{"formula": "step SiF* + H* → HF* + Si* on the (0001) facet of Ru", "xc": "harmonic transition-state theory on r²SCAN+rVV10//rev-vdW-DF2", "remark": "the same calculation in rev-vdW-DF2 missed its lab check on barriers", "log10 of the forward rate constant in s⁻¹ (200 °C, per site at unit coverages)": -13.9, "log10 of the forward rate constant in s⁻¹ (300 °C, per site at unit coverages)": -9.1, "log10 of the forward rate constant in s⁻¹ (400 °C, per site at unit coverages)": -5.7, "log10 of the backward rate constant in s⁻¹ (300 °C, per site at unit coverages)": 9.2}